Calculated properties

compound & symmetry & case & method & result \\
\hline
C20H8Br2Mn2O8S2 & P-1 & - & DD-RSH-CAM+SOC & theoretical direct band gap 4.775 eV \\
SnPb3STe3 & P3m1 & - & HSE06 & theoretical direct band gap 1.012 eV \\
Hg2Sn2S3Te & R3m & on the lattice of Pb2Hg2S3Te & HSE06 & theoretical direct band gap 0.968 eV \\
Tl2GeI4 & I4/mmm & on the lattice of Cs2GeI4 & WC & theoretical direct band gap 0.875 eV \\
Cd4GeSiO8 & P2/m & +2.4% biaxial strain in the (010) plane, other dimensions held & LDA & theoretical direct band gap 0.491 eV \\
Pb2AgLiCl6 & R3 & - & HSE06 & theoretical direct band gap 4.711 eV; median optical excitation energy 8.188 eV \\
IrAsF6 & R-3 & - & HSE06 & theoretical direct band gap 3.642 eV; hole effective mass (harmonic mean over directions) 2.857 m₀ \\
Cs2AgAuCl6 & I4/mmm & +2.4% uniaxial strain along [001], other dimensions held & B3LYP & theoretical direct band gap 1.654 eV \\